r²SCAN predicts that gold-197 Mössbauer spectra of Au2 Hf1 Sc1 (P4/mmm, No. 123) has a ΔEQ(Au) of 0.93 mm/s, an EFG Vzz (Au) of 7.61 ×10²¹ V/m² and a quadrupole asymmetry parameter for gold of 0.97.